DFT results

Within r²SCAN+rVV10, HfVAt6 (P-31m) is found to have a Hf 5d orbital occupancy per atom of 2.7, a centroid of the occupied Hf 5d PDOS (E_VBM = 0) of -2.86 eV, a V 3d orbital occupancy per atom of 3.8, a centroid of the occupied V 3d PDOS (E_VBM = 0) of -0.82 eV, an At 6p orbital occupancy per atom of 5.2 and a centroid of the occupied At 6p PDOS (E_VBM = 0) of -2.29 eV.
Within r2SCAN, CeSn3 (Pm-3m) is found to have a free-carrier plasma frequency of 6.38 eV, an rms band velocity at the Fermi level of 7.62 ×10⁵ m/s, a product of resistivity and mean free path of 10.5 ×10⁻¹⁶ Ω m² and a current spin polarization of -28 %.
Within r2SCAN, Hf6RhIn2 (P-62m) is found to have an absorption cross section per unit volume of a small sphere in water from 400 to 700 nm of 16 μm²/μm³ and an absorption cross section per unit volume of a small sphere in water from 700 to 1350 nm of 5.8 μm²/μm³.
CrTiWO6 (P42nm) was studied in HSE06, where its max abs(m) in Cr atomic spheres equals 2.48 μ_B and its max abs(m) in W atomic spheres equals 0.43 μ_B.
C5H5AgO4 (C2/c) was studied in r²SCAN+rVV10, where its mean atoms-in-molecules (AIM) basin volume for Ag equals 19.9 Å^3, its mean atoms-in-molecules (AIM) basin volume for H equals 6.3 Å^3, its mean atoms-in-molecules (AIM) basin volume for C equals 6.9 Å^3 and its mean atoms-in-molecules (AIM) basin volume for O equals 15.1 Å^3.
Within r2SCAN, NiV2S4 (C2/m) is found to have a DOS at E_F of 0.22 per eV per atom.
Within HSE06, Li3BP2O8 (P-1) is found to have a calculated energy gap of 8.3 eV.
Within r2SCAN, LaMg3Sn2 (C2/m) is found to have a La 5d projected DOS at the Fermi level (states/eV per La atom) of 1.01, a La 4f projected DOS at the Fermi level (states/eV per La atom) of 0.13, a Sn 5s projected DOS at the Fermi level (states/eV per Sn atom) of 0.045 and a Sn 5p projected DOS at the Fermi level (states/eV per Sn atom) of 0.27.
Zr2CoZn (P4/mmm) was studied in r2SCAN, where its unscreened Drude plasma energy equals 2.84 eV, its smallest principal Drude plasma energy ħω_p equals 2.25 eV, its energy of the lowest-lying plasmon equals 14.78 eV, its percentage of solar radiation absorbed by an opaque slab equals 46 %, its VLT (10 nm film) equals 23 % and its energy width ΔE of the hyperbolic window equals 0.00 eV.
Within r²SCAN+rVV10, UZr2Se6 (P-31m) is found to have an electron effective mass m* of 3.90 m0.
Within r²SCAN+rVV10, Ca3TeS2 (Immm) is found to have a V/N of 26 A^3/atom.
Within r2SCAN, Ba2Ni2Al (C2/c) is found to have an ε_2 at 0.5 eV excluding the intraband (Drude) term of 67, an ε_2 at 0.75 eV excluding the intraband (Drude) term of 39, an ε_2 at 1 eV excluding the intraband (Drude) term of 24, an ε_2 at 1.25 eV excluding the intraband (Drude) term of 21, an ε_2 at 1.5 eV excluding the intraband (Drude) term of 20 and an ε_2 at 2 eV excluding the intraband (Drude) term of 15.
Bi2MnSe4 (manganese bismuth selenide) (C2/m) was studied in r²SCAN+rVV10, where its mean atoms-in-molecules (AIM) basin volume for Bi equals 23.9 Å^3, its mean atoms-in-molecules (AIM) basin volume for Mn equals 12.8 Å^3 and its mean atoms-in-molecules (AIM) basin volume for Se equals 31.7 Å^3.
Within r2SCAN, ThB12 (Fm-3m) is found to have a DOS at E_F of 0.12 per eV per atom.
NbMoMn4 (F-43m) was studied in r2SCAN, where its free-carrier plasma frequency equals 1.69 eV, its rms band velocity at the Fermi level equals 1.12 ×10⁵ m/s and its product of resistivity and mean free path equals 21.1 ×10⁻¹⁶ Ω m².
ScRhAs (Pnma) was studied in r2SCAN, where its ε_2 at 3 eV excluding the intraband (Drude) term equals 15 and its ε_2 at 5 eV excluding the intraband (Drude) term equals 8.8.
Within r²SCAN+rVV10, CuAuIn2Te4 (I-4) is found to have a shear modulus of elasticity of 18.1 GPa, an elastic modulus of 48.7 GPa, a Poisson ratio (ν) of 0.34, a mass per unit volume of 6.65 g/cm^3, a bulk modulus of 51.9 GPa and a universal anisotropy index A^U of 0.84.
LaPdGa2Al (I-4m2) was studied in r2SCAN, where its Ga–Ga nearest-neighbor distance equals 2.54 angstrom, its d_NN(Ga–Al) equals 2.58 angstrom, its d_NN(Pd–Ga) equals 2.58 angstrom and its d_NN(La–Ga) equals 3.26 angstrom.
K3Pu2O5F2 (I4/mmm) was studied in r2SCAN, where its calculated energy gap equals 0.0 eV.
Within r²SCAN+rVV10, Tl3AgTe2 (P21/c) is found to have an electron effective mass m* of 0.20 m0.
RbSi (rubidium monosilicide) (P-43n) was studied in HSE06, where its calculated direct gap E_g^dir equals 1.92 eV and its calculated E_g (with SOC) equals 1.92 eV.
CuAu (C2/m) was studied in r2SCAN, where its unscreened Drude plasma energy equals 7.84 eV, its smallest principal Drude plasma energy ħω_p equals 7.12 eV, its −ε_1/ε_2 at 633 nm equals 1.1, its percentage of solar radiation absorbed by an opaque slab equals 23 %, its VLT (10 nm film) equals 39 % and its energy width ΔE of the hyperbolic window equals 0.00 eV.
Y2Pd3AgSi4 (P-4m2) was studied in r2SCAN, where its ε_2 at 3 eV excluding the intraband (Drude) term equals 10 and its ε_2 at 5 eV excluding the intraband (Drude) term equals 7.3.
Within r2SCAN, Hf4GeAs3 (P-3m1) is found to have a formation energy of -1.0 eV/atom.
BiInSe (Pnma) was studied in r²SCAN+rVV10, where its mean atoms-in-molecules (AIM) basin volume for Bi equals 36.0 Å^3, its mean atoms-in-molecules (AIM) basin volume for In equals 23.1 Å^3 and its mean atoms-in-molecules (AIM) basin volume for Se equals 32.8 Å^3.
Within r2SCAN, Ba2H3I (P-3m1) is found to have an effective mass of electrons in the (001) plane of 0.50 m0 and an electron effective mass along [001] of 0.49 m0.
Within r²SCAN shifted to the HSE06 gap, CuGaSiSe4 (I-4) is found to have a calculated E_onset − E_g of 0.03 eV, an optical absorption edge at 10 μm⁻¹ (direct transitions only) of 3.13 eV, an α at 589 nm (direct transitions only) of 0.00 per μm and an ideal solar conversion efficiency of a 0.5 micron thick PV cell without phonon-assisted absorption of 9.0 %.
Y6P2Se3S (C2/m) was studied in r2SCAN, where its ε_2 at 0.5 eV excluding the intraband (Drude) term equals 36, its ε_2 at 0.75 eV excluding the intraband (Drude) term equals 7.8, its ε_2 at 1 eV excluding the intraband (Drude) term equals 5.7, its ε_2 at 1.25 eV excluding the intraband (Drude) term equals 14, its ε_2 at 1.5 eV excluding the intraband (Drude) term equals 6.0 and its ε_2 at 2 eV excluding the intraband (Drude) term equals 2.4.
Within HSE06, Co5(TeO3)4Cl2 (C2/c) is found to have a max abs(m) in Co atomic spheres of 2.60 μ_B.
Sc6Rh2Pd (Fmmm) was studied in r2SCAN, where its magnetic moment on the rhodium atom equals 0.12 μ_B and its magnetic moment on the palladium atom equals 0.09 μ_B.
Within r²SCAN+rVV10 shifted to the HSE06 gap, C12H19NO6 (P21) is found to have a principal refractive index at 589 nm (axis inclined 28° to c) of 1.61, a refractive index along the b axis at 589 nm of 1.65 and a principal refractive index at 589 nm (50° from a) of 1.66.
Pd2AuAl2 (P4/mbm) was studied in r2SCAN, where its L* (CIELAB colour) equals 76, its CIELAB a* (+ red, − green) equals -5, its b* equals -4 and its CIELAB chroma C* equals 6.